Calculations on a Ga atom (neighbours O at 1.83, 1.94, 1.94, 1.95 and 2.07 Å; nearest metal Ga at 3.16 Å; 5.96 Å from the defect) at an O vacancy holding one H (charge 0; as H on metal; the missing O was bonded to 3 Ga; nearest metals Ga at 1.5 Å, Ga at 2.9 Å, Ga at 3.1 Å, Ga at 3.2 Å and Ga at 3.3 Å) in amorphous Ga-Zn oxide (Ga:Zn = 5:1) with DFT (r2SCAN) (remark: not checked against measurements; a learned potential made the glass; this method's Ga and In couplings were 30 to 70% too small in two measured radicals; the isotropic part lacks core polarization; this form is never the stable one in HSE06) yield a ⁶⁹Ga isotropic HFC constant of 79.0 MHz, a ⁶⁹Ga hyperfine tensor principal component with the smallest absolute value of 75.5 MHz, an intermediate-magnitude principal component of the gallium-69 hyperfine interaction of 75.7 MHz and a ⁶⁹Ga hyperfine tensor eigenvalue of greatest magnitude of 85.8 MHz.
With HSE06 on r2SCAN geometries, we obtain for a Ga atom (neighbours O at 1.83, 1.85, 1.90, 1.99 and 2.08 Å; nearest metal Ga at 2.69 Å; 4.86 Å from the defect) at an O vacancy holding one H (charge 0; as H on metal; the missing O was bonded to 3 Ga; nearest metals Ga at 1.9 Å, Ga at 2.1 Å, Ga at 2.1 Å, Ga at 3.1 Å and Ga at 3.6 Å) in Ga2O3 in the amorphous phase (remark: not checked against measurements; a learned potential made the glass; this method's Ga and In couplings were 30 to 70% too small in two measured radicals; the isotropic part lacks core polarization; this form is never the stable one in HSE06) a ⁶⁹Ga isotropic HFC constant of 126 MHz, a ⁶⁹Ga hyperfine tensor principal component with the smallest absolute value of 122 MHz, an intermediate-magnitude principal component of the gallium-69 hyperfine interaction of 122 MHz and a ⁶⁹Ga hyperfine tensor eigenvalue of greatest magnitude of 132 MHz.
With DFT (r2SCAN), we obtain for a Ga atom (neighbours O at 1.83, 1.85, 1.89 and 1.97 Å; nearest metal Ga at 2.99 Å; 4.15 Å from the defect) at an O vacancy holding one H (charge 0; as H on metal; the missing O was bonded to 1 In and 2 Ga; nearest metals Ga at 1.9 Å, In at 2.2 Å, Ga at 2.3 Å, Ga at 3.1 Å and Ga at 3.5 Å) in amorphous InGaO_x (In/Ga = 1/5) (remark: not checked against measurements; a learned potential made the glass; this method's Ga and In couplings were 30 to 70% too small in two measured radicals; the isotropic part lacks core polarization; this form is never the stable one in HSE06) a ⁶⁹Ga isotropic HFC constant of 447 MHz, a ⁶⁹Ga hyperfine tensor principal component with the smallest absolute value of 424 MHz, an intermediate-magnitude principal component of the gallium-69 hyperfine interaction of 426 MHz and a ⁶⁹Ga hyperfine tensor eigenvalue of greatest magnitude of 491 MHz.